1. SrH2PbO2BrCl (Cm): r2SCAN meta-GGA unit-cell parameter a 11.44 Å, lattice parameter b 4.024 Å, c lattice constant 7.326 Å, crystal density 4.915 g cm⁻³, average nearest-neighbour interatomic distance 1.779 Å, ∠(a, c) of the conventional cell 117.2 degrees
2. RhAsSe (No. 198), under 20 GPa pressure: r2SCAN meta-GGA unit-cell parameter a 5.760 Å, crystal density 8.927 g cm⁻³, average nearest-neighbour interatomic distance 2.372 Å, minimum first-shell coordination distance d_min of Rh 2.380 Å, d_max from Rh to its first coordination shell 2.420 Å, ΔV/V_0 -10.16 %; vs experiment: RhAsSe (pyrite-type derivative) at ambient pressure: density 8.16 g/cm³ (298 K, X-ray density)
3. AlB4N5 (No. 119): r2SCAN meta-GGA unit-cell parameter a 2.646 Å, c lattice constant 19.16 Å, crystal density 3.472 g cm⁻³, average nearest-neighbour interatomic distance 1.614 Å, minimum first-shell coordination distance d_min of N 1.590 Å, d_max from N to its first coordination shell 1.598 Å
4. W2SO5 (No. 99), +1.5% biaxial strain parallel to (110): HSE06 hybrid DFT unit-cell parameter a 5.207 Å, crystal density 5.038 g cm⁻³, average nearest-neighbour interatomic distance 1.866 Å, d_max from W to its first coordination shell 2.102 Å, out-of-plane strain ε_⊥ for the (110) orientation 0.143 %
5. ordered Sn0.125Si0.875 (No. 160): DFT (PBEsol) unit-cell parameter a 3.930 Å, c lattice constant 38.72 Å, crystal density 3.033 g cm⁻³, average nearest-neighbour interatomic distance 2.372 Å
6. AgSbS (No. 12), under 3 GPa pressure: DFT (PBEsol) unit-cell parameter a 6.952 Å, lattice parameter b 4.295 Å, c lattice constant 8.564 Å, crystal density 6.798 g cm⁻³, average nearest-neighbour interatomic distance 2.483 Å
7. Na3ClBr2 (P-3m1), at 0.5 GPa: r2SCAN meta-GGA unit-cell parameter a 4.100 Å, c lattice constant 10.04 Å, crystal density 3.002 g cm⁻³, average nearest-neighbour interatomic distance 2.883 Å, average Na-site bond length (6 nearest neighbors) 2.900 Å
8. Sn4PbSeTe4 (No. 139): r2SCAN meta-GGA unit-cell parameter a 4.479 Å, c lattice constant 31.65 Å, crystal density 6.649 g cm⁻³, average nearest-neighbour interatomic distance 3.132 Å
9. Zr3SeS5 (No. 146), +1% biaxial strain parallel to (0001): HSE06+D3 unit-cell parameter a 6.433 Å, c lattice constant 18.15 Å, crystal density 3.929 g cm⁻³, average nearest-neighbour interatomic distance 2.576 Å, minimum first-shell coordination distance d_min of S 2.561 Å, d_max from S to its first coordination shell 2.565 Å
10. CdGeN2 (I-42d): HSE06 hybrid DFT unit-cell parameter a 4.901 Å, c lattice constant 8.656 Å, crystal density 6.807 g cm⁻³, average nearest-neighbour interatomic distance 1.961 Å, mean bond length at the Ge site for 4-fold coordination 1.861 Å
11. Bi2Mg2Ba (No. 139): r2SCAN meta-GGA unit-cell parameter a 4.655 Å, c lattice constant 15.06 Å, crystal density 6.148 g cm⁻³, average nearest-neighbour interatomic distance 3.129 Å; vs experiment: Bi2Mg2Ba (Al2CaSi2 type, P-3m1): density 5.95 g/cm³ (X-ray density)
12. SeO2 (No. 43): DFT (PBEsol) (remark: doubtful) unit-cell parameter a 7.820 Å
13. ZnCN2 (R-3m): r2SCAN meta-GGA unit-cell parameter a 3.240 Å, c lattice constant 14.03 Å, crystal density 4.118 g cm⁻³, average nearest-neighbour interatomic distance 1.465 Å, mean bond length at the Zn site for 6-fold coordination 2.175 Å
14. SrCO3 (No. 160), +1% [1-100] uniaxial strain: r2SCAN meta-GGA unit-cell parameter a 5.168 Å, c lattice constant 8.379 Å, crystal density 3.818 g cm⁻³, average nearest-neighbour interatomic distance 1.539 Å, minimum first-shell coordination distance d_min of Sr 2.552 Å, d_max from Sr to its first coordination shell 2.738 Å; vs experiment: unstrained SrCO3 (strontianite, Pnma): density 3.7 g/cm³ (298 K)
15. Mg5BaP4 (No. 164): r2SCAN meta-GGA unit-cell parameter a 4.255 Å, c lattice constant 14.15 Å, crystal density 2.864 g cm⁻³, average nearest-neighbour interatomic distance 2.673 Å, minimum first-shell coordination distance d_min of P 2.570 Å, d_max from P to its first coordination shell 2.889 Å
16. ordered SnS0.5Se0.5Te (No. 156): rVV10 unit-cell parameter a 4.080 Å, c lattice constant 11.88 Å, crystal density 5.853 g cm⁻³, average nearest-neighbour interatomic distance 2.868 Å
17. CoTe5 (P2/m), at 1 GPa: DFT (PBEsol) unit-cell parameter a 3.851 Å, lattice parameter b 5.856 Å, c lattice constant 7.343 Å, crystal density 7.205 g cm⁻³, average nearest-neighbour interatomic distance 2.746 Å, minimum first-shell coordination distance d_min of Te 2.517 Å
18. W2VCN2 (No. 5): r2SCAN meta-GGA unit-cell parameter a 6.241 Å, lattice parameter b 4.927 Å, c lattice constant 3.967 Å, crystal density 13.06 g cm⁻³, average nearest-neighbour interatomic distance 2.134 Å, ∠(a, c) of the conventional cell 107.0 degrees
19. Ga2InY3La3Ge3 (No. 5), +3% biaxial strain parallel to (001): r2SCAN meta-GGA unit-cell parameter a 9.697 Å, lattice parameter b 11.63 Å, c lattice constant 6.054 Å, crystal density 5.832 g cm⁻³, average nearest-neighbour interatomic distance 2.913 Å, minimum first-shell coordination distance d_min of Ge 2.693 Å
20. Zr2MgN (No. 160): r2SCAN meta-GGA unit-cell parameter a 3.294 Å, c lattice constant 23.20 Å, crystal density 5.045 g cm⁻³, average nearest-neighbour interatomic distance 2.505 Å
21. Sn6Si3Ge (R3m), +1% uniaxial strain along [11-20]: r2SCAN meta-GGA unit-cell parameter a 4.346 Å, c lattice constant 53.22 Å, crystal density 4.941 g cm⁻³, average nearest-neighbour interatomic distance 2.592 Å, minimum first-shell coordination distance d_min of Sn 2.594 Å, d_max from Sn to its first coordination shell 2.846 Å
22. InAu2Mg3 (No. 123): r2SCAN meta-GGA unit-cell parameter a 3.321 Å, c lattice constant 10.41 Å, crystal density 8.409 g cm⁻³, average nearest-neighbour interatomic distance 2.867 Å
23. Cs2SiH6 (Fm-3m): r2SCAN meta-GGA unit-cell parameter a 8.524 Å, crystal density 3.216 g cm⁻³, average nearest-neighbour interatomic distance 1.929 Å
24. AgLi3Ba4P4 (No. 44): r2SCAN meta-GGA unit-cell parameter a 4.510 Å, lattice parameter b 17.57 Å, c lattice constant 7.808 Å, crystal density 4.303 g cm⁻³, average nearest-neighbour interatomic distance 2.861 Å